First-principles data

## NbIrSi [Pnma], (001) facet, 3.6 Å film
r2SCAN results
γ_surf: 2.65 J/m²

## Pt, (001) facet, 13.7 Å film
PBE results
remark: doubtful: it includes the strain energy of another functional's geometry
γ_surf: 1.83 J/m²
experiment: Pt (Fm-3m): mean surface energy 2.28 J/m² (at the melting point)

## Ca2N [R-3m], (11-20) surface, 7.1 Å film
LDA results
remark: doubtful: it includes the strain energy of another functional's geometry
γ_surf: 0.87 J/m²

## L10 NiPt, (110) facet, 13.3 Å film
PET-OMat-S (machine-learned potential) results
γ_surf: 2.13 J/m²

## Co3Si [P63/mmc], (0001) facet, 5.9 Å film
PBE results
remark: doubtful: it includes the strain energy of another functional's geometry
γ_surf: 2.30 J/m²

## ZrAs2 [Pnma], (001) facet, 18.0 Å film
PET-OMat-S (machine-learned potential) results
γ_surf: 1.18 J/m²

## B20 NiSi [P213], (001) surface, 4.5 Å film
PBEsol results
γ_surf: 1.18 J/m²

## CoNiSi2 [Pmm2], (110) facet, 6.5 Å film
SevenNet-l3i5 (machine-learned potential) results
γ_surf: 1.02 J/m²

## HfPdSi [Pnma], (010) facet, 5.8 Å film
MACE-MPA-0 (machine-learned potential) results
γ_surf: 2.08 J/m²

## TiNbN2 [P3m1], (11-20) facet, 6.4 Å film
SevenNet-l3i5 (machine-learned potential) results
γ_surf: 1.18 J/m²

## WPdSi [Pnma], (001) facet, 14.9 Å film
PBE results
γ_surf: 1.71 J/m²

## Fe3Ni2 [R-3m], (0001) facet, 4.0 Å film
EAM (force field) results
γ_surf: 2.16 J/m²

## PtCoO2 [R-3m], (11-20) surface, 4.2 Å film
PBEsol results
γ_surf: 1.97 J/m²

## MnSn2 [I4/mcm], (101) surface, 8.2 Å film
PBE results
remark: doubtful: it includes the strain energy of another functional's geometry
γ_surf: 0.61 J/m²

## Pb4SnSe5 [R-3m], (11-20) surface, 6.6 Å film
PBE results
γ_surf: 0.45 J/m²

## InBi [F-43m], (110) surface, 9.7 Å film
SevenNet-0 (machine-learned potential) results
γ_surf: 0.29 J/m²

## Pb3STe2 [P-3m1], (10-10) facet, 11.7 Å film
PBEsol results
remark: doubtful: it includes the strain energy of another functional's geometry
γ_surf: 0.44 J/m²

## In [I4/mmm], (001) surface, 13.6 Å film
LDA results
remark: doubtful: it includes the strain energy of another functional's geometry
γ_surf: 0.55 J/m²
experiment: In (I4/mmm): mean surface energy 0.674 J/m² (high temperature, near melting point)

## CdI2-type PdTe2, (10-10) facet, 10.6 Å film
rev-vdW-DF2 results
remark: doubtful: it includes the strain energy of another functional's geometry
γ_surf: 0.61 J/m²

## B20 ReSi, (001) facet, 9.5 Å film
PBE results
remark: doubtful: it includes the strain energy of another functional's geometry
γ_surf: 2.45 J/m²

## RuCuAl2 [P4/mmm], (110) facet, 8.6 Å film
BLYP results
remark: doubtful: it includes the strain energy of another functional's geometry
γ_surf: 1.09 J/m²

## SrHfZn2 [P4/mmm], (110) facet, 4.9 Å film
MACE-MPA-0 (machine-learned potential) results
γ_surf: 0.79 J/m²

## 4H-Ag [P63/mmc], (0001) surface, 7.0 Å film
RPBE results
remark: doubtful: it includes the strain energy of another functional's geometry
γ_surf: 0.55 J/m²
experiment: Ag (Fm-3m): mean surface energy 1.12 J/m² (polycrystal)

## TiNbRu4Al2 [R-3m], (10-10) facet, 3.7 Å film
PBEsol results
γ_surf: 2.97 J/m²